## LiHSO4 (P21/c)
r²SCAN+rVV10 results
magnetization M: 0.00 μB/atom

## Ga₄CdSb₄S (R3m, no. 160)
r²SCAN+rVV10 results
magnetization M: 0.00 μB/atom

## PdZnRb₂F₆ (Fm3̄m, no. 225)
r²SCAN results
magnetization M: 0.00 μB/atom

## HfSe₂O₆ (P2₁/c, no. 14)
r²SCAN+rVV10 results
magnetization M: 0.00 μB/atom

## YbCuPb (P63/mmc)
r²SCAN results
magnetization M: 0.00 μB/atom

## MgKCl₃ (P4/mbm, no. 127)
r²SCAN results
magnetization M: 0.00 μB/atom

## LuNaS₂ (I4₁/amd, no. 141)
r²SCAN results
magnetization M: 0.00 μB/atom

## BiLi₄S₂Br₃ (P3m1, no. 156)
r²SCAN+D4 results
magnetization M: 0.00 μB/atom

## Cr5Mn2Fe (P4/mmm)
r²SCAN results
magnetization M: 0.75 μB/atom

## ThCo₂BaO₆ (P2₁/m, no. 11)
r²SCAN+U results
magnetization M: 0.00 μB/atom

## Li2Pt2S5 (C2/m)
r²SCAN+rVV10 results
magnetization M: 0.00 μB/atom

## BiSbO₃ (Imma, no. 74)
PBE results
magnetization M: 0.00 μB/atom